At the DFT (PBEsol) level, Ba2GeO2Te2(010) surface in P21/m (film 12.8 angstroms in thickness) shows an average distance from each atom to its closest neighbor of 2.234 angstrom, a separation of the film's two opposite outermost atomic planes of 12.44 angstrom and a minimum interatomic distance of 1.770 angstrom.

At the DFT (r2SCAN) level, a (001) film of Ni3Bi2Te2 (about 12 Å thick (on the ordered crystal's own axes), with Sb for the outermost Bi) shows a density of states within about 0.2 eV of the Fermi energy of 0.580 states/eV per atom.

At the optB88-vdW level, PtNi3(100) surface in I4/mmm (film 9.0 angstroms in thickness) shows a density of states within about 0.2 eV of the Fermi energy of 1.666 states/eV per atom, a DOS spin polarization near E_F of -68.60 % and a largest local magnetic moment (spin contribution) of 0.736 μB.

According to WC, ordered Sr0.75Ca0.25Al2 in P3m1 has a density of states within about 0.4 eV of the Fermi energy of 0.497 states/eV per atom.